Formula; Space group; Method; Result
ScCo6As4; P-6m2; r2SCAN; "logarithmic derivative of the magnetic moment with respect to volume 3.06; bulk modulus 160 GPa"
orthorhombic HfPd5; Cmmm, No. 65; r2SCAN; "stiffness matrix element C11 251 GPa; stiffness matrix element C12 156 GPa; stiffness matrix element C13 146 GPa; stiffness matrix element C22 249 GPa; stiffness matrix element C23 152 GPa; stiffness matrix element C33 254 GPa"
triclinic Ga(SO4)F; P-1, No. 2; r2SCAN; "stiffness matrix element C24 -3.0 GPa; stiffness matrix element C25 -9.1 GPa; stiffness matrix element C26 2.1 GPa; stiffness matrix element C34 -15.0 GPa; stiffness matrix element C35 1.3 GPa; stiffness matrix element C36 -10.6 GPa"
monoclinic Sr3CdTa2O9; C2, No. 5; r2SCAN; "average QTAIM atomic volume of Sr 16.6 Å3; average QTAIM atomic volume of Cd 13.6 Å3; average QTAIM atomic volume of Ta 9.0 Å3; average QTAIM atomic volume of O 13.7 Å3"